When Ba₂Zn₂PAsO(010) (Cm) (4.0 Å film) is calculated with hybrid DFT (HSE06), the electron affinity (EA) is 2.23 eV.

When the (11-20) surface of MgCN2 (R-3m) (6.5 Å film) is calculated with SCAN, the electron affinity (EA) is 1.65 eV.

When the (010) surface of ZrGeO4 (P21/c) (9.3 Å film) is calculated with hybrid DFT (HSE06), the electron affinity (EA) is 4.08 eV.

We ran hybrid DFT (HSE06) on FrRbMnF₆(110) (F-43m) (6.3 Å film) and found that its electron affinity (EA) is 3.34 eV.

When Rb₂NaZrOF₅(100) (I4mm) (9.2 Å film) is calculated with DFT (r2SCAN), the electron affinity (EA) is 1.48 eV.

When a (100)-oriented slab of gadolinium vanadate (about 7 Å thick, with S for the outermost O) is calculated with hybrid DFT (HSE06), the electron affinity (EA) is 4.36 eV.

When the (110) surface of LaNiBi (F-43m) (11.7 Å film) is calculated with DFT (r2SCAN), the electron affinity (EA) is 3.22 eV.

When a freestanding sheet of lead(II) oxide (Pnma) (1 layer) is calculated with hybrid DFT (HSE06), the electron affinity (EA) is 1.97 eV.

When a sheet of BiInTe3 (P21/m) (2 layers) is calculated with HSE06+D3, the electron affinity (EA) is 4.48 eV.

We ran TASK on a (010)-oriented slab of Cu₂SiS₃ (about 11 Å thick (on the ordered crystal's own axes)) and found that its electron affinity (EA) is 3.75 eV.

We ran DFT (PBEsol) on RbAgF₂(10-10) (R-3m) (5.9 Å film) and found that its electron affinity (EA) is 3.42 eV.

When CaZn₂Bi₂(10-11) (P-3m1) (10.4 Å film) is calculated with vdW-DF3-opt1, the electron affinity (EA) is 3.90 eV.